| compound | method | result |
|---|---|---|
| holmium monotelluride (100) deposited on barium hexafluorotitanate (112̄0) | r²SCAN+rVV10 | minimum atom–atom distance between film and substrate 2.16 Å; interface dipole barrier -1.33 eV |
| scandium digermanide (010) deposited on Sr₂In₂O₅(100) | r²SCAN+rVV10 | minimum atom–atom distance between film and substrate 1.89 Å; interface dipole barrier -0.617 eV |
| MgPd(111) deposited on CaZn₂P₂(0001) | r²SCAN+rVV10 | minimum atom–atom distance between film and substrate 2.38 Å; interface dipole barrier -0.107 eV |
| iron(110) deposited on tetragonal hafnium oxide (101), fit 3 | r²SCAN+rVV10 | minimum atom–atom distance between film and substrate 2.02 Å; interface dipole barrier 0.899 eV |
| nickel disilicide (111) deposited on Sr₃GaN₃(0001) | r²SCAN+rVV10 | minimum atom–atom distance between film and substrate 1.83 Å; interface dipole barrier 2.56 eV |
| LaMg₃(111) deposited on thorium silicate (110) | r²SCAN+rVV10 | minimum atom–atom distance between film and substrate 2.35 Å; interface dipole barrier -0.565 eV |
| AlInAs₂(100) [zincblende (110)] deposited on trigonal silica(011̄1) | r²SCAN+rVV10 | minimum atom–atom distance between film and substrate 1.74 Å |
| aluminum phosphide (110) deposited on silicon(111), fit 3 | r²SCAN+rVV10 | minimum atom–atom distance between film and substrate 2.29 Å |
| LuRh₂(100) deposited on magnesium cyanamide (011̄2) | r²SCAN+rVV10 | minimum atom–atom distance between film and substrate 2.25 Å; interface dipole barrier -0.0961 eV |
| HoMg(110) deposited on cubic praseodymium(III) oxide (110) | r²SCAN+rVV10 | minimum atom–atom distance between film and substrate 2.05 Å; interface dipole barrier 2.72 eV |
| Co₂MnSi(110) deposited on manganese dioxide (110) | r²SCAN+rVV10 | minimum atom–atom distance between film and substrate 1.69 Å; interface dipole barrier -2.29 eV |
| Pm-3m ThTe(110) on Fddd InOF(100) | r²SCAN+rVV10 | minimum atom–atom distance between film and substrate 2.03 Å; interface dipole barrier -2.96 eV |